* SiO* → O* + Si* on Al/Rh-terminated RhAl(110): RPBE//rev-vdW-DF2 (remark: not checked against measurements) ΔE of reaction with adsorbates at infinite separation 0.55 eV
* CHCHCHC* dissociation into CHCHC* + CH* on the silicon-terminated (210) surface of TiSi (b < c < a setting): r2SCAN+rVV10//rev-vdW-DF2 (remark: not checked against measurements) ΔE of reaction with adsorbates at infinite separation 0.54 eV
* clean Ru(0001) surface, reaction CoCp(CO)2 → Co(C5H5)(CO)* + CO* (CoCp(CO)2 = dicarbonyl(cyclopentadienyl)cobalt) at a full inhibitor layer of acetylacetone (enol) (bound by Hacac → C5H7O2* + ½ H2; 2.5 per nm²), less one molecule per cell,, simulation cell cross-section 1.57 nm²: r2SCAN+rVV10 (remark: not checked against measurements) E(adsorbed products) − E(separated reactants) -3.03 eV
* H-terminated Si(100)-(2×1), one H per dimer atom, etch step H(g) → H (on the site's own Si), with the surface's Ge-Si (the named bond) parted (the first reaction of H• near the Si-Ge back bond of (*Ge)(*Si)(*SiH)SiH; Ge in place of one of the site's Si neighbours), 1.18 nm^2 surface supercell: HSE06-D3(BJ)//r2SCAN+rVV10 (remark: not checked against measurements) reaction energy ΔE_r from the isolated reactants to the product -1.04 eV
* step in which adsorbed CCHO and adsorbed O react to give adsorbed CCO and adsorbed OH on Mo(111): r2SCAN+rVV10//rev-vdW-DF2 (remark: not checked against measurements) ΔE of reaction with adsorbates at infinite separation 0.29 eV
* reaction CHNH2* → CHNH* + H* on Si-terminated ZrSi2(021) (axes c < a < b): r2SCAN+rVV10//rev-vdW-DF2 (remark: not checked against measurements) ΔE of reaction with adsorbates at infinite separation -0.30 eV
* *W(OH) → *W + *OH on W(110): rev-vdW-DF2 (remark: this method puts whole depositions too far uphill) ΔE of reaction with adsorbates at infinite separation 0.12 eV
* the reaction Co(CH2CHCH2)(CO)3* → Co(CH2CHCH)(CO)3* + H* on Co/Si-terminated CoSi(100): r2SCAN+rVV10//rev-vdW-DF2 (remark: this method puts whole depositions too far uphill; the energy of spin polarization is rev-vdW-DF2's; the slab's lower magnetic state isn't used) ΔE of reaction with adsorbates at infinite separation -0.31 eV
* the reaction AlCpI* → AlI* + (Cp)* on Al-terminated θ-CuAl2(001): r2SCAN+rVV10//rev-vdW-DF2 (remark: this method puts whole depositions too far uphill) ΔE of reaction with adsorbates at infinite separation 0.05 eV
* OH-terminated amorphous Al2O3 (7.2 OH nm⁻²), reaction SiHCl3 → SiHCl2* + Cl*, simulation cell cross-section 1.11 nm²: rev-vdW-DF2//r2SCAN+rVV10 (remark: not checked against measurements; a product has no bond to the surface, and might desorb; one patch of a glass that a learned potential made; other bonds change too; the slab has a lower form) E(adsorbed products) − E(separated reactants) -0.87 eV
* the reaction Ir(CO)4* → Ir(CO)3* + CO* on Ir(111): rev-vdW-DF2 (remark: this method puts whole depositions too far uphill; a ligand is bound by another atom than usual) ΔE of reaction with adsorbates at infinite separation -0.65 eV
* the reaction TiI3* → TiI2* + I* on Al-terminated γ-TiAl(110): r2SCAN+rVV10//rev-vdW-DF2 (remark: this method puts whole depositions too far uphill; the energy of spin polarization is rev-vdW-DF2's; the slab's lower magnetic state isn't used) ΔE of reaction with adsorbates at infinite separation 0.24 eV
* clean Co(0001) surface, reaction AcOH → C2H3O2* + H* (by C-H scission; AcOH = acetic acid), simulation cell cross-section 0.84 nm²: optB88-vdW//r2SCAN+rVV10 (remark: not checked against measurements) E(adsorbed products) − E(separated reactants) -0.58 eV
* a-Si3N4 slab terminated by NH2 (4.3 nm⁻²) and NH (4.3 nm⁻²), reaction [C2H3O2]* + Ru(PhEt)(Et-chd) → [C2H3O2]Ru(PhEt)* + Et-chd (Ru(PhEt)(Et-chd) = (1-ethyl-1,4-cyclohexadiene)(ethylbenzene)ruthenium) at a full inhibitor layer of acetic acid (bound by AcOH + NH2* → C2H3O2* + NH3; 4.3 per nm²), simulation cell cross-section 1.16 nm²: r2SCAN+rVV10 (remark: not checked against measurements; its edge-sharing tetrahedra may be unusually reactive; one patch of a glass that a learned potential made; the slab has a lower form) ΔE, separated reactants → separated products 1.94 eV
* dissociation of adsorbed Mo(NH)Cl2 into adsorbed Mo(NH)Cl and Cl on Mo/N-terminated β-Mo2N(001): rev-vdW-DF2 (remark: this method puts whole depositions too far uphill) ΔE of reaction with adsorbates at infinite separation -0.38 eV
* reaction Ti(CH2)(CH3)Cp2* → Ti(CH3)Cp2* + CH2* on Al-terminated Al3Ti(110): RPBE//rev-vdW-DF2 (remark: this method puts whole depositions too far uphill) ΔE of reaction with adsorbates at infinite separation 0.10 eV
* step in which adsorbed CH2CHCHCH2O and adsorbed O react to give adsorbed CH2CHCHCHO and adsorbed OH on Rh(211): RPBE//rev-vdW-DF2 (remark: not checked against measurements) ΔE of reaction with adsorbates at infinite separation -0.96 eV
* reaction C2H4* → 2 CH2* on Si-terminated hexagonal MoSi2(10-11): RPBE//rev-vdW-DF2 (remark: not checked against measurements) ΔE of reaction with adsorbates at infinite separation -0.14 eV
* surface decomposition of SiH3Br* to SiH2Br* + H* on the Si termination of tetragonal-phase WSi2(112): RPBE//rev-vdW-DF2 (remark: not checked against measurements) ΔE of reaction with adsorbates at infinite separation -1.20 eV
* amorphous MoO3 with 4.1 OH per nm² (a model of molybdenum's native oxide), reaction O-H* + HfCpCl3 → O-HfCl3* + CpH (HfCpCl3 = trichloro(cyclopentadienyl)hafnium), 1.46 nm² cell: HSE06-D3(BJ)//r2SCAN+rVV10 (remark: not checked against measurements; one patch of a glass that a learned potential made) E(adsorbed products) − E(separated reactants) -0.46 eV, ΔE, separated reactants → separated products -0.10 eV, reaction energy between isolated reactants and isolated products, surface annealed -0.48 eV, desorption energy E_des of the gas-phase product 0.36 eV
* NCCHO(ads) → CHCN(ads) + O(ads) on the Cu(111) surface: RPBE//rev-vdW-DF2 (remark: not checked against measurements) ΔE of reaction with adsorbates at infinite separation 0.34 eV
* SiHI3_ads → SiI3_ads + H_ads step on the Ru/Si-terminated surface of CsCl-type RuSi(110): rev-vdW-DF2 (remark: not checked against measurements) ΔE of reaction with adsorbates at infinite separation -1.51 eV
* hydroxylated m-ZrO2(-111) surface (4.5 bridging OH/nm²), reaction O-H* + HfCl4 → O-HfCl3* + HCl at a full inhibitor layer of butanethiol (bound by BuSH + OH* → C4H9S* + H2O; 3.0 per nm²), simulation cell cross-section 1.33 nm²: rev-vdW-DF2//r2SCAN+rVV10 (remark: not checked against measurements) ΔE, separated reactants → separated products -0.77 eV
* 4H-SiC(0001) with bilayer-height steps and H termination away from the reaction site, reaction SiH2Cl* + H* → SiH2* + HCl(g) (elimination from an adsorbed fragment; the group's Cl leaves with the other site's H, and its Si atom bonds to that site) at two neighbouring atoms of a step's edge (C-SiH2Cl and C-H), periodic surface cell, 2.62 nm²: RPBE//r2SCAN+rVV10 (remark: not checked against measurements; the reference surface relaxed to a lower form) overall reaction energy, products separated 2.61 eV, surface reaction energy excluding product desorption 2.69 eV, desorption energy E_des (gaseous product) -0.08 eV